Compound, Case, Functional, Remark, Intrinsic activation energy (relative to the adsorbed reactant) [eV], Energy of the transition state relative to the isolated reactants [eV], Energy barrier of the back reaction from the adsorbed products [eV], "Maximum energy climb along the path through desorption, from any state to a later one [eV]"
(101) surface of α-cristobalite SiO₂ with 4.9 F/nm², "ligand transfer F* + Si(CH3)3(OCH3) → OCH3* + SiF(CH3)3, which hands OCH3 to a top Si atom (originally bonded to 3 O and 1 F), lateral cell area of 1.63 nm²", RPBE//r²SCAN+rVV10, r2SCAN+rVV10 missed its lab check on barriers; a higher saddle may lie on the way, 1.66, 1.98, 1.95, 1.98